Simulation summary

| Compound | System | Method | Remark | log10 of net reaction events per site per second at 150 °C, disregarding competing reactions | log10 of net reaction events per site per second at 250 °C, disregarding competing reactions | log10 of net reaction events per site per second at 350 °C, disregarding competing reactions | log10 of net reaction events per site per second at 450 °C, disregarding competing reactions |
|---|---|---|---|---|---|---|---|
| HfO2 (amorphous, 6.7 OH/nm²) with the adsorbate from O-H* + Ru(PhEt)(Et-chd) → O-Ru(PhEt)(Et-chd·H)* | reaction Ru(PhEt)(Et-chd·H)* + H2 → Ru(Et-chd·H)(H2)* + PhEt (with further changes of bonds), 1.19 nm² supercell, gas pressure 10 Pa | transition-state theory on HSE06-D3(BJ)//r2SCAN+rVV10 | not checked against measurements; a lower path may exist; one patch of a glass that a learned potential made; other bonds change too; the precursor's own reaction is doubtful; the saddle covers only part of the step; with estimated vibrations | -11.0 | -8.3 | -6.5 | -5.2 |
| methylated amorphous SiO2 as a model for SiOCH, with 2.8 Si–CH3 nm⁻² and 1.4 OH nm⁻² | reaction O-H* + NiCp2 → O-Ni(C5H5)* + CpH (NiCp2 = bis(cyclopentadienyl)nickel), 1.45 nm² supercell, gas pressure 10 Pa | transition-state theory on ωB97M-V//r2SCAN+rVV10 | r2SCAN+rVV10 missed its lab check on sticking probabilities; one patch of a glass that a learned potential made; the slab may have a lower form | -3.8 | -3.2 | -2.7 | -2.4 |